{"formula": "Ca3SiN3F", "sg": "#15", "case": "electrons in the conduction band", "xc": "HSE06 + SOC", "Seebeck coefficient at 900 K (doping 1e+18 per cm³) [μV/K]": -544, "Seebeck coefficient at 900 K (doping 1e+19 per cm³) [μV/K]": -347, "Seebeck coefficient at 900 K (doping 1e+20 per cm³) [μV/K]": -166, "Seebeck coefficient at 900 K (doping 1e+21 per cm³) [μV/K]": -67}